Compound & Case & Method & Remark & Quadrupole coupling C_Q of ¹¹⁵In [MHz] & Field-gradient asymmetry η \\
\hline
amorphous InGaZnO₄ with a low mass density of 5.24 g cm⁻³ & In atom (with a share of the trapped electrons; neighbours O at 2.11, 2.12, 2.15 and 2.42 Å; nearest metal Zn at 2.73 Å; 1.71 Å from the defect) at an O vacancy (charge 0; the missing O was bonded to 2 In and 2 Zn; nearest metals In at 1.7 Å, Zn at 1.9 Å, In at 2.1 Å, Zn at 2.1 Å and Ga at 3.4 Å) & LAK on r2SCAN geometries & such values missed their lab check, which had only other elements; a learned potential made the glass & -283 & 0.48 \\